Calculated properties

| Crystal | Case | Theory | Height of H above the clean surface's top atoms [Å] | Displacement of H from the lattice site [Å] | Distance from H to the nearest Ru [Å] | Bader charge of H [e] | Largest displacement of a host atom [Å] |
|---|---|---|---|---|---|---|---|
| H substituting for one Ru atom at a depth of 4.4 Å in Ru(101̄1) | H sitting off-center within the vacancy, E_f of the vacancy included | rev-vdW-DF2 | -3.82 | 1.13 | 1.85 | -0.13 | 0.05 |